DFT results

Within r2SCAN+D3(BJ), a substitutional chlorine impurity at the sulfur site in PdSeS [P3m1] (1 in 9) is found to have a lattice constant a of 3.648 Å, a lattice constant c of 4.890 Å, a mean distance from the doped site to its 3 nearest neighbours of 2.555 Å and a change in volume per atom of 1.784 %.
Ta4Mo5 [Fmmm] was studied in LDA, where its density of states within about 0.4 eV of the Fermi level equals 0.616 states/eV per atom.
A substitutional iridium impurity at the palladium site in Cs2PdSb2 [C2/c] (1 in 6) was studied in PBEsol+SOC, where its net spin moment of the cell equals 0.916 μB, its largest spin moment on one atom equals 0.433 μB and its largest orbital moment on one atom, in size equals 0.058 μB.
Within HSE03+SOC, a slab cut parallel to the (110) plane of MgYPt2 (about 7 Å thick, with In for the outermost Mg) is found to have a density of states within about 0.2 eV of the Fermi level of 0.288 states/eV per atom.
Zr2Ta2WC5 [C2/m] was studied in r2SCAN, where its lattice constant a equals 5.548 Å, its lattice constant b equals 3.203 Å and its lattice constant c equals 13.19 Å.
The (100) face of ordered Ga0.6Al0.4P [Imm2] (3.9 Å film) was studied in r2SCAN+D3(BJ)-ATM (remark: doubtful: it includes the strain energy of another functional's geometry), where its surface energy equals 0.87 J/m2.
The (101) face of Sc3Ru2Al [P4/mmm] (6.1 Å film) was studied in r2SCAN+SOC, where its work function equals 3.62 eV.
A substitutional lithium impurity at the aluminum site in B2 RhAl [Pm-3m] (1 in 16) was studied in PBEsol, where its density of states within about 0.4 eV of the Fermi level equals 0.196 states/eV per atom.
Within r2SCAN, Sr3Zn11 [C2/m] is found to have a lattice constant a of 14.14 Å, a lattice constant b of 9.239 Å and a lattice constant c of 4.457 Å.
Ti substituting for Zn in ZnTe [F-43m] (1 in 16) was studied in r2SCAN, where its lattice constant a equals 6.138 Å, its mean distance from the doped site to its 4 nearest neighbours equals 2.761 Å and its change in volume per atom equals 1.178 %.
Within r2SCAN, the neutral oxygen interstitial in ordered In0.25Ga0.375Al0.375Sb [P1] (32-atom cell, from the pure elements) is found to have a formation energy of -2.28 eV.
A substitutional arsenic impurity at the selenium site (site 2 of 3) in Cd2Zn4S3Se3 [Pmm2] (1 in 6) was studied in optPBE-vdW, where its substitution energy equals 1.89 eV.
Within PBEsol+D3(BJ), a substitutional arsenic impurity at the tellurium site (site 2 of 6) in a sheet of Bi5SbS3Te6 (1 in 12) (remark: doubtful) is found to have a work function of 4.98 eV.
Within BLYP, NaAgGaBO4 [I-4] is found to have a volume of 11.7 Å³/atom.
The (100) face of Co7Ga3 [C2/m] (11.3 Å film) was studied in SevenNet-l3i5 (machine-learned potential) (remark: doubtful: the cells may differ in a second way, such as a distortion that only some of them made, so their differences needn't come from the stated change), where its surface energy equals 1.82 J/m2.
Within r2SCAN, a substitutional phosphorus impurity at the oxygen site in wurtzite BeO (6.25% P) is found to have a lattice constant a of 2.740 Å, a lattice constant c of 4.491 Å, a mean distance from the doped site to its 4 nearest neighbours of 2.001 Å and a change in volume per atom of 6.978 %.
Within PBEsol, a neutral Ge vacancy (site 1 of 2) in Ge3Si3N8 [P3] (28-atom cell) is found to have a calculated widest gap near the Fermi level of 2.557 eV and a calculated gap between filled and empty levels of 0.000 eV.
A substitutional germanium impurity at the platinum site in Cu3Au-type MnPt3 (1 in 24) was studied in PBEsol, where its substitution energy equals -0.49 eV.
Within r2SCAN+D3(BJ), a neutral nitrogen vacancy (next to 4 Hf and 2 Sc) in ScHf3N2 [P-3m1] (36-atom cell) is found to have a density of states within about 0.4 eV of the Fermi level of 0.638 states/eV per atom.
A substitutional iron impurity at the iridium site (next to 12 Ir) in Ir3Co [P-6m2] (1 in 27) was studied in MACE-MPA-0 (machine-learned potential), where its substitution energy equals -0.53 eV.
CdIn7P4As3Sb [P1] (close pair) was studied in WC (remark: doubtful: it includes the strain energy of another functional's geometry), where its interaction energy of the pair (negative for attraction) equals 0.279 eV.
A neutral Cd vacancy in CdSnWO6 [P42nm] (36-atom cell) was studied in r2SCAN, where its net spin moment of the cell equals 1.997 μB and its largest spin moment on one atom equals 0.511 μB.
LaCu2P2 [I4/mmm] was studied in PET-MAD-S 1.6 (machine-learned potential), where its formation energy equals -0.84 eV/atom.
A substitutional selenium impurity at the tellurium site in MnTe [I-4m2] (1 in 16) was studied in LDA+U, where its calculated widest gap near the Fermi level equals 1.853 eV and its calculated gap between filled and empty levels equals 1.853 eV. Experiment gives undoped MnTe (B8, P63/mmc) an optical gap of 1.3 eV.